Computed values

bare W(100), one impact of a neutral 25 eV He atom, incident along the normal, on a line that passes 1.65 Å from W at the top and 1.80 Å from W at the top, slab at 0 K, depths below the host's highest atom, negative above it by r²SCAN molecular dynamics (remark: one trajectory, not a mean) => projectile's kinetic energy 0.4 fs into the simulation 24.93 eV, projectile's kinetic energy 2.3 fs into the simulation 24.74 eV, projectile's kinetic energy 4.1 fs into the simulation 24.28 eV, projectile's kinetic energy 6.1 fs into the simulation 23.24 eV, projectile's kinetic energy 8 fs into the simulation 21.06 eV, projectile's kinetic energy 10.1 fs into the simulation 17.27 eV
adsorbate-free Pt(111), one impact of a neutral 4 eV Xe atom, angle to normal: 45°, impact parameters: 1.30 Å and 0.93 Å (two top-layer Pt atoms), slab temperature: 0 K, depth origin: topmost host atom, positive downward by r²SCAN molecular dynamics (remark: one trajectory, not a mean) => projectile's kinetic energy 1.3 fs into the simulation 4.05 eV, projectile's kinetic energy 27.2 fs into the simulation 4.09 eV, projectile's kinetic energy 53.7 fs into the simulation 4.12 eV, projectile's kinetic energy 80.1 fs into the simulation 4.06 eV, projectile's kinetic energy 107.1 fs into the simulation 3.68 eV, projectile's kinetic energy 136.2 fs into the simulation 2.78 eV
Cl-Si(100)(2×1) with one Si-Cl bond on each dimer atom, one impact of a neutral 25 eV Ar atom, incident along the normal, aimed at a point 0.1 Å from the highest Si atom, on a line that passes 0.75 Å from Cl 1.9 Å above the top and 0.10 Å from Si at the top, slab at 0 K, depths below the host's highest atom, negative above it by r²SCAN molecular dynamics (remark: one trajectory, not a mean) => projectile's kinetic energy 41.7 fs into the simulation 5.11 eV, projectile's kinetic energy 59.5 fs into the simulation 0.84 eV, projectile's kinetic energy 137.3 fs into the simulation 0.29 eV, projectile's kinetic energy 179.3 fs into the simulation 0.11 eV, projectile's kinetic energy 221.3 fs into the simulation 0.33 eV, projectile's kinetic energy 305.3 fs into the simulation 0.46 eV
(0001) facet of a graphite crystal, one impact of a neutral 5 eV Ar atom, angle to normal: 60°, impact parameters: 1.42 Å and 1.17 Å (two top-layer C atoms), slab temperature: 0 K, depth origin: topmost host atom, positive downward by r²SCAN molecular dynamics (remark: the total energy wasn't well conserved; one trajectory, not a mean) => projectile's kinetic energy 72.8 fs into the simulation 3.55 eV, projectile's kinetic energy 88.4 fs into the simulation 3.66 eV, projectile's kinetic energy 104 fs into the simulation 3.77 eV, projectile's kinetic energy 119.6 fs into the simulation 3.83 eV, projectile's kinetic energy 150.7 fs into the simulation 3.87 eV, projectile's kinetic energy 166.3 fs into the simulation 3.87 eV